Q: What does PBEsol give for the (0 0 1) face of rocksalt sodium chloride (8.4-Å-thick slab)?
A: The calculated band gap Eg is 5.0 eV.
Measurements on bulk NaCl (NaCl type, Fm-3m) find a band gap of 8.5 eV.

Task: estimate the PBE result for the (1 1 0) face of Sc2Ta2GaAs (F222, orthorhombic) (11.4-Å-thick slab).
Answer: surface energy γ 1.7 J m-2